crystal; space group; method; result
SrCu₂Ga; Pmmn; DFT (r2SCAN); "nearest neighbours (Cu–Ga) 2.49 Å; nearest neighbours (Sr–Cu) 3.07 Å"
C₇H₇BrN₂S; P-1; r2SCAN+rVV10; "nearest neighbours (H–N) 1.01 Å; nearest neighbours (C–H) 1.08 Å; nearest neighbours (C–N) 1.33 Å; nearest neighbours (C–C) 1.38 Å; nearest neighbours (C–S) 1.70 Å; nearest neighbours (C–Br) 1.90 Å"
ZnPuF₅; C2/c; DFT (r2SCAN); "nearest neighbours (Zn–F) 1.96 Å; nearest neighbours (Pu–F) 2.24 Å"
EuFe₂Al₈; Pbam; DFT (r2SCAN); "nearest neighbours (Fe–Al) 2.33 Å; nearest neighbours (Eu–Al) 3.15 Å"
Ba6PdAg2N; P21/c; DFT (r2SCAN); "nearest neighbours (Ba–N) 2.75 Å; nearest neighbours (Ba–Pd) 3.15 Å; nearest neighbours (Ba–Ag) 3.43 Å"
Ti₃PdN; I4/mcm; DFT (r2SCAN); "nearest neighbours (Ti–N) 2.06 Å; nearest neighbours (Ti–Pd) 2.68 Å"
C₁₄H₁₅N₃O; P2₁; r2SCAN+rVV10; "nearest neighbours (H–N) 1.02 Å; nearest neighbours (C–H) 1.08 Å; nearest neighbours (C–O) 1.25 Å; nearest neighbours (C–N) 1.33 Å; nearest neighbours (C–C) 1.39 Å"
ZrCo₄Al; F-43m; DFT (r2SCAN); "nearest neighbours (Co–Co) 2.40 Å; nearest neighbours (Co–Al) 2.81 Å; nearest neighbours (Zr–Co) 2.81 Å"
Rh₂AuIn; P4/mmm; DFT (r2SCAN); "nearest neighbours (Rh–Au) 2.75 Å; nearest neighbours (Rh–In) 2.75 Å"
LaRh₂Pt₃; Cmmm; DFT (r2SCAN); "nearest neighbours (Rh–Pt) 2.66 Å; nearest neighbours (La–Pt) 3.10 Å"
Tl₅GaS₄; Pmmn; r2SCAN+rVV10; "nearest neighbours (Ga–S) 2.27 Å; nearest neighbours (Tl–S) 2.83 Å"
RhPtIn₂; P4/mmm; DFT (r2SCAN); "nearest neighbours (Rh–In) 2.80 Å; nearest neighbours (Pt–In) 2.83 Å"
EuB₂Se₄; I422; DFT (r2SCAN); "nearest neighbours (B–Se) 2.07 Å; nearest neighbours (Eu–Se) 3.18 Å"
TiTaIr₂; P4/mmm; DFT (r2SCAN); "nearest neighbours (Ti–Ir) 2.63 Å; nearest neighbours (Ta–Ir) 2.85 Å"
Pa₃N₄Se; P4/mmm; DFT (r2SCAN); "nearest neighbours (Pa–N) 2.22 Å; nearest neighbours (Pa–Se) 3.32 Å"
Zr₂Au₂InAl; Pm; DFT (r2SCAN); "nearest neighbours (Au–Al) 2.68 Å; nearest neighbours (Zr–Au) 2.69 Å; nearest neighbours (Au–In) 2.77 Å"